{"compound": "amorphous multicomponent oxide with In, Ga and Zn cations in a mole ratio of 4:1:1", "system": "In atom (bonded to 5 O at 2.05 to 2.19 Å) (the higher in coupling of 2 such), non-defective cell, melt-quench realization 4", "method": "r2SCAN meta-GGA", "remark": "such values missed their lab check, which had only other elements; a learned potential made the glass", "¹¹⁵In nuclear quadrupole coupling constant (C_Q) [MHz]": 108, "η (EFG)": 0.62}
{"compound": "amorphous InGaZnO4 (a-InGaZnO4)", "system": "In atom (bonded to 6 O; 3.50 Å from the defect) at interstitial H (charge -1; as H on metal; nearest metals Zn at 1.6 Å, Zn at 1.8 Å, Ga at 2.6 Å, Zn at 2.7 Å and In at 3.2 Å)", "method": "LAK on r2SCAN geometries", "remark": "such values missed their lab check, which had only other elements; a learned potential made the glass; usually not the lowest form at this charge", "¹¹⁵In nuclear quadrupole coupling constant (C_Q) [MHz]": -117}
{"compound": "amorphous multicomponent oxide with In, Ga and Zn cations in a mole ratio of 2:1:1", "system": "In atom (bonded to 6 O; 2.70 Å from the defect) at interstitial H (charge +1; as a hydroxyl; nearest metals In at 2.7 Å, In at 2.7 Å, In at 2.8 Å, In at 3.2 Å and Ga at 3.4 Å)", "method": "HSE06 on r2SCAN geometries", "remark": "such values missed their lab check, which had only other elements; a learned potential made the glass", "¹¹⁵In nuclear quadrupole coupling constant (C_Q) [MHz]": 148}
{"compound": "amorphous multicomponent oxide with In, Ga and Zn cations in a mole ratio of 1:1:2", "system": "In atom (bonded to 4 O; to 5 O without the defect; 3.01 Å from the defect) at an O vacancy holding one H (charge -1; as H on metal; the missing O was bonded to 2 Ga and 1 Zn; nearest metals Ga at 1.6 Å, Zn at 2.0 Å, In at 3.0 Å, Zn at 3.2 Å and Zn at 3.4 Å)", "method": "LAK on r2SCAN geometries", "remark": "such values missed their lab check, which had only other elements; a learned potential made the glass; it may ionize in a larger cell; metals trap two of the electrons, and in HSE06 such forms are almost never as stable as charge +1; includes a lasting rearrangement of the glass", "¹¹⁵In nuclear quadrupole coupling constant (C_Q) [MHz]": -264}
{"compound": "amorphous InZnO_x (In/Zn = 1/5)", "system": "In atom (bonded to 5 O; 2.91 Å from the defect) at interstitial H (charge -1; as a hydroxyl; nearest metals Zn at 2.4 Å, Zn at 2.5 Å, In at 2.6 Å, Zn at 2.7 Å and In at 2.9 Å)", "method": "r2SCAN meta-GGA", "remark": "such values missed their lab check, which had only other elements; a learned potential made the glass; it may ionize in a larger cell; metals trap two of the electrons, and in HSE06 such forms are almost never as stable as charge +1", "¹¹⁵In nuclear quadrupole coupling constant (C_Q) [MHz]": -165, "η (EFG)": 0.82}
{"compound": "amorphous multicomponent oxide with In, Ga and Zn cations in a mole ratio of 10:1:1", "system": "In atom (bonded to 5 O at 2.05 to 2.23 Å), non-defective cell, melt-quench realization 2", "method": "r2SCAN with semicore states", "remark": "such values missed their lab check, which had only other elements; a learned potential made the glass", "¹¹⁵In nuclear quadrupole coupling constant (C_Q) [MHz]": 297}
{"compound": "amorphous InZnO_x (In/Zn = 1/2)", "system": "In atom (neighbours O at 2.03, 2.12, 2.18 and 2.24 Å; H at 1.86 Å; nearest metal Zn at 2.83 Å; 1.86 Å from the defect) at an O vacancy holding one H (charge +1; as H on metal; the missing O was bonded to 4 In; nearest metals In at 1.9 Å, In at 2.2 Å, In at 2.5 Å, Zn at 2.9 Å and In at 2.9 Å)", "method": "HSE06 on r2SCAN geometries", "remark": "such values missed their lab check, which had only other elements; a learned potential made the glass", "¹¹⁵In nuclear quadrupole coupling constant (C_Q) [MHz]": -221, "η (EFG)": 0.61}
{"compound": "amorphous multicomponent oxide with In, Ga and Zn cations in a mole ratio of 2:1:2", "system": "In atom (bonded to 6 O at 2.11 to 2.34 Å), non-defective cell, melt-quench realization 4", "method": "HSE06 on r2SCAN geometries", "remark": "such values missed their lab check, which had only other elements; a learned potential made the glass", "¹¹⁵In nuclear quadrupole coupling constant (C_Q) [MHz]": 197}